Simulation summary

With harmonic transition-state theory on rev-vdW-DF2, we obtain for the reaction BH2N(C(CH3)(NCH3))(CH3)* → Me-amd* + BH2* on Ru(10-15) (Me-amd: N,N'-dimethylacetamidinate) (remark: this method missed its lab check on barriers) a lg(k_fwd/s⁻¹) at 200 °C of 5.2, a lg(k_fwd/s⁻¹) at 300 °C of 6.8, a lg(k_fwd/s⁻¹) at 400 °C of 7.8, a log10 of the site-normalized backward rate constant in s⁻¹ at unit coverages, 300 °C of 2.4 and a log10 of the reaction probability per gas-surface collision at 300 °C of 0.0. Calculations on Mo(cyclo-C(CHCH3)CHCHCHCHCH)* → Mo* + cyclo-C(CHCH3)CHCHCHCHCH* on Mo(110) with harmonic transition-state theory on optB88-vdW//rev-vdW-DF2 (remark: the same calculation in rev-vdW-DF2 missed its lab check on barriers; close to its periodic image, so may depend on the cell's size) yield a lg(k_fwd/s⁻¹) at 200 °C of 8.0, a lg(k_fwd/s⁻¹) at 300 °C of 8.9, a lg(k_fwd/s⁻¹) at 400 °C of 9.6 and a log10 of the site-normalized backward rate constant in s⁻¹ at unit coverages, 300 °C of 6.7.